Computed values

Formula, Space group, System, Functional, Result
hexagonal zinc telluride (ZnTe), P6_422, "tungsten at the zinc position (WZn), on 1 of 12 sublattice sites", Hartree-Fock, total spin moment ms of the cell 4 Bohr magnetons; largest local magnetic moment (spin contribution) 3.408 Bohr magnetons
MgBeSe2, Cm, "neutral Mg vacancy (site 2 of 2), 48-atom cell", HSE, theoretical largest energy gap near the Fermi level 2.537 eV; theoretical occupied-unoccupied gap 0.686 eV; total spin moment ms of the cell 2 Bohr magnetons; largest local magnetic moment (spin contribution) 0.430 Bohr magnetons